Formula	Space group	Theory	Height above the crystal of the lowest other structure that a search finds [meV per atom]
Sr2Pd3Sb3	Immm	a search for other structures (r2SCAN+rVV10, from learned potentials' guesses)	-10